DFT results

The recoil ejection of Cu from the surface of (100)-oriented copper with 3.9 × 10¹⁴ chlorine atoms/cm² added to its bare surface (one trajectory following a 5.417 eV push of Cu directly away from the surface along its normal, 8 Cu-Cu and 1 Cu-Cl bonds holding it, 1.69 Å beneath the uppermost atom, 1.01 nm² cell at 0 K) was studied in r2SCAN molecular dynamics, where its kinetic energy of the Cu along the normal (at 137.19 fs) equals 0.59 eV and its kinetic energy of the Cu along the normal (at 181.85 fs) equals 0.33 eV.